DFT results

According to DFT (PBE), rhombohedral Ba2LaRuSe6 (barium lanthanum ruthenium selenide) [R-3] (at 1.5 GPa) has a DOS within ~0.2 eV of EF of 0.723 states/eV per atom and a near-EF spin polarization of -41.36 %. According to RPBE, hexagonal TaV2N3 (tantalum vanadium nitride) [P-6m2] (on the lattice of TaNb2N3) (remark: doubtful) has a DOS within ~0.2 eV of EF of 0.127 states/eV per atom. According to r2SCAN meta-GGA, Si5C4Ge [I-4m2] (+1.5% uniaxial strain along [001]) has a DOS within ~0.2 eV of EF of 0.142 states/eV per atom, a strain energy Es of 2.367 meV per atom and an axial stress under uniaxial loading (tensile positive) of 4.352 GPa. At the DFT (PBE) level, tetragonal MoAl2 intermetallic [P4/mmm] (+1.5% biaxial strain in the (001) plane) shows a DOS within ~0.2 eV of EF of 0.504 states/eV per atom, a Fermi velocity averaged over the Fermi surface of 3.972 10⁵ m/s, a strain energy Es of 5.126 meV per atom and a mean in-plane stress σ∥ (positive = tensile) of 2.778 GPa. At the DFT (PBEsol) level, Ag3Sb [Pmm2] shows a DOS within ~0.2 eV of EF of 0.287 states/eV per atom and a Fermi velocity averaged over the Fermi surface of 9.467 10⁵ m/s. According to r2SCAN meta-GGA, Fe3Co2Ni [P4/mmm] (+5.4% shear strain between [100] and [001]) has a DOS within ~0.2 eV of EF of 0.825 states/eV per atom, a near-EF spin polarization of -67.40 %, a highest spin moment of any atom of 3.055 Bohr magnetons, a strain energy Es of 13.43 meV per atom and a shear stress of 6.963 GPa. According to DFT (PBEsol), SiPb [F-43m] has a DOS within ~0.2 eV of EF of 0.100 states/eV per atom, a G_Hill of 26.84 GPa, an E_VRH of 67.57 GPa, a total energy with respect to the I-4m2 structure of -44.57 meV per atom, a Poisson's ratio (Voigt–Reuss–Hill average) of 0.259 and an isotropic aggregate VP of 3.538 km/s. At the DFT (PBE) level, orthorhombic Sc2GaAl intermetallic [Cmmm] (+1.6% biaxial strain in the (100) plane) shows a DOS within ~0.2 eV of EF of 0.658 states/eV per atom, a Fermi velocity averaged over the Fermi surface of 3.099 10⁵ m/s, a strain energy Es of 3.799 meV per atom and a mean in-plane stress σ∥ (positive = tensile) of 2.006 GPa. At the DFT (PBE) level, monoclinic Cu3Al5 intermetallic [Pm] (-1% uniaxial strain along [100]) shows a DOS within ~0.2 eV of EF of 0.299 states/eV per atom and an axial stress under uniaxial loading (tensile positive) of -1.526 GPa. At the DFT (PBE) level, CoCu [Pm-3m] (at 10 GPa) shows a DOS within ~0.2 eV of EF of 0.764 states/eV per atom, a Fermi velocity averaged over the Fermi surface of 3.530 10⁵ m/s, a near-EF spin polarization of -69.74 % and a highest spin moment of any atom of 1.407 Bohr magnetons. According to TPSS, tetragonal Ba4BiSb (barium bismuth antimonide) [I4mm] (-3% biaxial strain in the (001) plane) (remark: doubtful) has a DOS within ~0.2 eV of EF of 0.693 states/eV per atom. According to DFT (PBE), hexagonal HfZrN2 (hafnium zirconium nitride) [P-6m2] (+2.4% biaxial strain in the (0001) plane) has a DOS within ~0.2 eV of EF of 0.252 states/eV per atom, a strain energy Es of 23.99 meV per atom and a mean in-plane stress σ∥ (positive = tensile) of 13.26 GPa.